Compound  Case  Functional  Remark  Result
Rh(cod)* ⟶ Rh(cyclo[CH₂CH₂CHCHCH₂CHCHCH])* + H* over rhodium(100)  cod: 1,5-cyclooctadiene  rev-vdW-DF2  this method missed its lab check  activation barrier from the adsorbed reactant 0.84 eV
reaction Ni(CH3NC(CH3)NCH2)(Me-amd)* → Ni(Me-amd)* + CH3NC(CH3)NCH2* on Ni(111)  Me-amd: N,N'-dimethylacetamidinate  RPBE//rev-vdW-DF2  the barrier may be too low, as DFT didn't follow the whole path; DFT didn't follow the whole path  activation barrier from the adsorbed reactant 0.55 eV
the reaction Ru(cyclo[C(CHCH3)CHCHCHCHCH])(chd)* → Ru(chd)* + cyclo[C(CHCH3)CHCHCHCHCH]* on Ru(0001)  chd: 1,3-cyclohexadiene  r2SCAN+rVV10//rev-vdW-DF2  the same calculation in rev-vdW-DF2 missed its lab check; an adsorbate's ring lies on the surface, and has nearly left its metal; the barrier may be too low, as DFT didn't follow the whole path  activation barrier from the adsorbed reactant 0.36 eV
reaction Cu(iPr-amd)* → Cu(CH3CH(CH2)NC(CH3)NCH(CH3)CH3)* + H* on Al-terminated θ-CuAl2(001) precovered with 0.5 iPr-amd per nm²  1.83 nm² cell, iPr-amd: N,N'-diisopropylacetamidinate  RPBE//rev-vdW-DF2  the surface itself rearranges  activation barrier from the adsorbed reactant 2.09 eV; energy of the transition state relative to the gas-phase reactant -0.56 eV; energy of the transition state less that on the clean surface, both relative to the gas 0.72 eV